Simulation summary

[transition-state theory on optB88-vdW//r²SCAN+rVV10] Cu2O(100) with a bridging OH density of 5.6 nm⁻², as a model of the native oxide on Cu, (2,4-dimethylpentadienyl)(ethylcyclopentadienyl)ruthenium adsorbed, cell footprint 1.43 nm² (remark: not checked against measurements; crowded by its periodic images): Arrhenius activation energy E_a,des for desorption of the intact molecule, T = 250 °C = 1.08 eV, log10 k_des (k_des in s⁻¹) for desorption of the intact molecule at 150 °C = 5.0, log10 k_des (k_des in s⁻¹) for desorption of the intact molecule at 250 °C = 7.5, log10 k_des (k_des in s⁻¹) for desorption of the intact molecule at 350 °C = 9.1, log10 k_des (k_des in s⁻¹) for desorption of the intact molecule at 450 °C = 10.3
[rev-vdW-DF2] Ag_Pd in free-standing monolayer penta-PdSe2 (remark: such values missed their lab check): (0/+) defect level above the top of the valence band = 0.14 eV, donor ionization energy (0/+) = 1.25 eV, vacuum-referenced (+1/0) charge transition level = -5.46 eV, acceptor ionization energy (-/0) = 1.35 eV, (-/0) defect level below the bottom of the conduction band = 0.04 eV, vacuum-referenced (0/-1) charge transition level = -4.25 eV
[harmonic transition-state theory on rev-vdW-DF2] reaction Ir(hfac)(CO)* → Ir(hfac)* + CO* on Ir(111), hfac: hexafluoroacetylacetonate (remark: this method missed its lab check on barriers): log10(k_1/s⁻¹), forward step, T = 200 °C = 8.3, log10(k_1/s⁻¹), forward step, T = 300 °C = 9.2, log10(k_1/s⁻¹), forward step, T = 400 °C = 9.9, log10 of the reverse rate constant in s⁻¹ at 300 °C, per site at unit coverages = 7.5
[RPBE//rev-vdW-DF2] AlClI3* → AlClI2* + I* on Al/Ni-terminated NiAl(110) (remark: this method puts whole depositions too far uphill; an adsorbate has partly split; a pose with a barely broken bond is lower): reaction energy with each species adsorbed separately = -0.24 eV
[optB88-vdW//rev-vdW-DF2] HCHO(a) → HCO(a) + H(a) on the Mo(110) facet (remark: the same calculation in rev-vdW-DF2 missed its lab check): reaction barrier measured from the adsorbed reactant = 0.43 eV, TS energy vs. gas-phase reactant = -1.90 eV
[rev-vdW-DF2] Si(100)-(2×1), with one NH2 and one H on each dimer, and every NH2 on the same side of the row, band of the rock of NH2 bonded to Si (mixed with the Si-N stretch of NH2 bonded to Si; the lower in wavenumber of 2 such; 3 modes per cell) at the reacting site after the step N-H* + MoO2Cl2 → N-MoO2Cl* + HCl, 1.2 nm² cell (remark: the product may have lower forms): intensity-weighted band centre (harmonic) = 810 cm⁻¹
[HSE06 on r²SCAN geometries] amorphous InGaZnO4, O atom (bonded to 2 Ga and 1 Zn; 3.41 Å from the defect) at an O vacancy holding one H (charge -1; as H on metal; the missing O was bonded to 3 In and 1 Zn; nearest metals Zn at 1.5 Å, Zn at 1.7 Å, Zn at 1.8 Å, Zn at 2.4 Å and Zn at 3.2 Å) (remark: such values missed their lab check; a learned potential made the glass; metals trap two of the electrons, and in HSE06 such forms are almost never as stable as charge +1; includes a lasting rearrangement of the glass): ¹⁷O quadrupole coupling constant (C_Q) = 3.75 MHz
[PBEsol on r²SCAN geometries] (0001) face of graphite, one impact of a neutral 14 eV Ar atom, θ_i = 60° from the normal, impact parameters b_1 = 1.80 Å and b_2 = 0.95 Å (both top-layer C), T_s = 0 K, at F_max on the projectile (remark: not checked against measurements; one trajectory, not a mean): potential energy relative to the slab at rest and the projectile at infinity = 2.71 eV
[RPBE//r²SCAN+rVV10] bare α-Al2O3(0001), reaction Al(acnac)* + Hacnac(g) → Al(acnac)2* + H* (on O) (acnac = 4-iminopent-2-en-2-olate) at a top Al atom (originally bonded to 3 O), 1.37 nm² cell (remark: not checked against measurements; a state may be metastable; crowded by its periodic images): ΔE_uptake of the ligand = -1.14 eV
[harmonic transition-state theory on optB88-vdW//rev-vdW-DF2] CH3(ads) → CH2(ads) + H(ads) on C54-TiSi2(131) (Si/Ti termination, a < b < c) (remark: the same calculation in rev-vdW-DF2 missed its lab check on barriers): log10(k_1/s⁻¹), forward step, T = 200 °C = 5.1, log10(k_1/s⁻¹), forward step, T = 300 °C = 6.4, log10(k_1/s⁻¹), forward step, T = 400 °C = 7.4, log10 of the reverse rate constant in s⁻¹ at 300 °C, per site at unit coverages = 5.9
[r²SCAN+rVV10] antipolar orthorhombic (Pbca) HfO2 with Te on 6.25% of the cation sites, stress-free, one quasi-random Hf30Te2O64 cell: volume per cation = 33.25 Å³
[r2SCAN] alpha-quartz SiO2 (space group P3221), P on O's site, charge -1, C1 symmetry, atom: the defect's P, with 2 Si as neighbours: largest principal self-force constant with all other atoms frozen = 28.4 eV/Å², middle eigenvalue of the on-site force-constant matrix with all other atoms held fixed = 18.6 eV/Å², smallest eigenvalue of the on-site force-constant matrix with all other atoms held fixed = 3.03 eV/Å²
[rev-vdW-DF2] Ru(EtCp)2 adsorbed on Ru(0001) precovered with 10.1 H per nm², 1.59 nm² of surface per periodic cell (remark: the search may have missed a lower arrangement of the layer): net atoms-in-molecules (AIM) charge of the adsorbate = 0.06 e, adsorption-induced work function change = -1.32 eV, highest harmonic vibrational frequency of the adsorbate = 3149 cm⁻¹
[r2SCAN] molybdenum in place of an palladium atom in amorphous Pd80Si20, average over sites (remark: not checked against measurements; a learned potential made the glass; only 1 site gave a value; sites were chosen for an easy hop of the host's atom): attractive interaction energy with a neighbouring Pd vacancy (negative if repulsive) = -0.21 eV
[r²SCAN + SOC + Boltzmann transport with a constant relaxation time] Ta3Ca2Na2O10 (space group I4/mmm, #139), cell and coordinates from the r²SCAN meta-GGA (remark: the same calculation in r2SCAN missed its lab check on Hall coefficients for a constant mean free path; the mean Hall coefficient's sign depends on the scattering that is assumed; may not be converged; so anisotropic that a polycrystal's value can lie far from the mean; numerically unsure, as it hardly conducts in one direction): ordinary Hall coefficient for B ∥ a and ω_cτ ≪ 1 at 295 K (R_H < 0 for electrons) = -6.09 ×10⁻¹⁰ m³/C, ordinary Hall coefficient R_0 in the low-field limit (T = 295 K, H ∥ c, negative for electrons) = -14.6 ×10⁻¹⁰ m³/C, direction-averaged ordinary low-field Hall coefficient R_H at 295 K (negative for electrons) = -8.91 ×10⁻¹⁰ m³/C
[HSE06 ΔSCF on r²SCAN+rVV10 geometries] clean GaN(10-10) slab, surface N atom (bonded to 3 Ga, and to Si of the adsorbate; 0.2 Å above the adsorbate-free surface's top heavy atom) beside the adsorbed product of the step SiMe3(NMe2) → SiMe3* + NMe2*, coverage 1.01 × 10¹⁴ cm⁻² (remark: its lab check passed, but had no case like this; the product may have lower forms): nitrogen 1s ionisation energy referred to the adsorbate-free surface's vacuum level after calibration against a single measured line = 402.15 eV, XPS chemical shift of N 1s from the substrate component = 0.37 eV